First-principles data

We ran transition-state theory on rev-vdW-DF2//r²SCAN+rVV10 on the reaction [C4H7O]* + Mo(cht)(CO)3 → [C4H7O]Mo(cht)(CO)2* + CO (Mo(cht)(CO)3 = tricarbonyl(cycloheptatriene)molybdenum) at a full inhibitor layer of butanal (bound by butanal → C4H7O* + ½ H2; 4.0 per nm²), less one molecule per cell, on bare W(110) (1.48 nm² cell, gas at 10 Pa) (remark: not checked against measurements; a spectator ligand has slipped on or left its metal; an unconfirmed saddle; with estimated vibrations) and found that its log k (base 10, k in s⁻¹) for the surface reaction from the adsorbed state at 250 °C is -6.2.
We ran transition-state theory on optB88-vdW//r²SCAN+rVV10 on the reaction Ta(NtBu)(NMe2)3 → Ta(NtBu)(NMe2)2* + NMe2* (Ta(NtBu)(NMe2)3 = (tert-butylimido)tris(dimethylamido)tantalum) at a full inhibitor layer of butanethiol (bound by BuSH → C4H9S* + ½ H2; 5.7 per nm²), less one molecule per cell, on bare Ru(0001) (1.57 nm² cell, gas at 10 Pa) (remark: not checked against measurements; a structure isn't fully relaxed; from a constrained structure, not a true saddle; with estimated vibrations) and found that its log k (base 10, k in s⁻¹) for the surface reaction from the adsorbed state at 250 °C is -41.6.